r2SCAN gives the (11-1) surface of GeSi2O6 (C2/c) an ionization energy of 8.57 eV.
r2SCAN gives the (010) surface of ordered Cd₀.₂Zn₀.₈O (Cc) an ionization energy of 5.77 eV.
r2SCAN gives the (101̄2) surface of Y₂ScN₃ (P3̄m1) an ionization energy of 3.36 eV.
r2SCAN predicts that the (010) surface of ZnInGeAs3 (Cm) has an ionization energy of 5.09 eV.
r2SCAN predicts that the (011) surface of NaTaO₃ (Pnma) has an ionization energy of 5.98 eV.
r²SCAN+rVV10 gives the (001) surface of AgIn₅Te₈ (P4̄2m) an ionization energy of 5.13 eV.
r²SCAN+rVV10 predicts that the (110) surface of Pb₆O(BO₃)₃Br (Pbcm) has an ionization energy of 5.53 eV.
r2SCAN predicts that the (101̄0) surface of Ca₂PtO₄ (P6̄2m) has an ionization energy of 4.29 eV.